DFT results

Compound; Symmetry; System; Theory; Mean separation of the defect's carbon atom from 2 neighbouring aluminum atoms [Å]
α-Al2O3; R-3c; C on O's site, charge 0, C2 symmetry; PBEsol at r²SCAN's lattice; 1.928